Calculated properties

At the HSE06 ΔSCF on r2SCAN+rVV10 geometries level, a C atom (in C8H18MoN2; bonded to 3 H and C; one of 6 alike) of the adsorbed product of the step O-H* + O-Mo(NtBu)2(NMe2)* → (O)2Mo(NtBu)2* + HNMe2 (earlier: Mo(NtBu)2(NMe2)2 binds at O-H and loses NMe2 as HNMe2) on amorphous SiO₂ bearing 4.1 OH groups per square nanometer (coverage 0.69 per nm²) (remark: its lab check passed, but had no case like this; one small patch, and a learned potential made the glass; the surface is metastable, as it has a lower form; the product may have lower forms) shows a C 1s binding energy (referenced to the vacuum level of the adsorbate-free surface, calibrated to one measured line) of 290.03 eV.